Computed values

monoclinic Ca8PdAg2 [Cm] by r2SCAN meta-GGA → Ca–Ag nearest-neighbor distance 3.00 Å, Ca–Pd nearest-neighbor distance 3.03 Å
C26H26Cl4P2W [P-1] by r2SCAN+rVV10 → C–H nearest-neighbor distance 1.08 Å, smallest carbon–carbon separation d_min 1.39 Å, C–P nearest-neighbor distance 1.81 Å, W–Cl nearest-neighbor distance 2.34 Å
LaPt4Al3 [R-3m] by r2SCAN meta-GGA → Pt–Al nearest-neighbor distance 2.50 Å, La–Pt nearest-neighbor distance 3.16 Å
orthorhombic Sc2Ni2Si3 [Cmcm] by r2SCAN meta-GGA → Ni–Si nearest-neighbor distance 2.29 Å, Sc–Si nearest-neighbor distance 2.73 Å